Simulation summary

Within HISS, near-interface Si dangling bond (back bonds: 2 Si, 1 O) in a HfO₂/SiO₂/Si(001) stack (0.6 Å into the Si from interface 1, the upper (001) face of Si against SiO2, total charge -1, reaction: Si-H + H in a bond of the channel → bare Si + H2) (remark: one path at one site in one model; the bonds that change differ from those named; an end point may not be fully relaxed; the same calculation in HSE06 missed its lab check) is found to have an energy of the initial state relative to the neutral dangling bond alone, H2 in the gas and an electron at the conduction edge of Si of 1.12 eV and an energy of the final state relative to the neutral dangling bond alone, H2 in the gas and an electron at the conduction edge of Si of 0.01 eV. A Si dangling bond (backed by three Si, a model of the Pb1 centre) near the interface of SiO₂/Si(001) interface (model 2) (1.1 Å into the Si from interface 2, total charge -1, reaction: Si-H + H in a bond of the channel → bare Si + H2) was studied in HISS (remark: one path at one site in one model; the bonds that change differ from those named; the same calculation in HSE06 missed its lab check), where its energy of the initial state relative to the neutral dangling bond alone, H2 in the gas and an electron at the conduction edge of Si equals 0.31 eV, its energy of the transition state relative to the neutral dangling bond alone, H2 in the gas and an electron at the conduction edge of Si equals 1.14 eV and its energy of the final state relative to the neutral dangling bond alone, H2 in the gas and an electron at the conduction edge of Si equals 0.31 eV. Within HISS, a Si dangling bond (backed by three Si, a centre of the Pb family) near the interface of Si2N2O on Si(001) (0.8 Å into the Si from interface 1, total charge -1, reaction: Si-H + H in a bond of the channel → bare Si + H2) (remark: one path at one site in one model; the bonds that change differ from those named; the same calculation in HSE06 missed its lab check) is found to have an energy of the initial state relative to the neutral dangling bond alone, H2 in the gas and an electron at the conduction edge of Si of 0.06 eV, an energy of the transition state relative to the neutral dangling bond alone, H2 in the gas and an electron at the conduction edge of Si of 1.31 eV and an energy of the final state relative to the neutral dangling bond alone, H2 in the gas and an electron at the conduction edge of Si of 0.88 eV.